Within r2SCAN, a ruthenium vacancy in Ru₂Si [No. 62] (remark: not checked against measurements) is found to have a migration volume along c of 3.5 Å3, a ν* (Vineyard), ∥ c of 3.2 THz and a magnitude of the imaginary frequency at the saddle point along c of 3.7 THz. A silicon vacancy in iridium monosilicide [No. 62] was studied in r2SCAN (remark: not checked against measurements; the perfect crystal would probably distort at 0 K; the crystal distorts easily, so it may depend on the cell), where its activation volume of migration along the b axis equals 2.5 Å3, its attempt frequency for hops along the b axis (Vineyard theory) equals 1.5 THz and its absolute value of the imaginary vibrational frequency of the transition state for the hop along b equals 5.4 THz.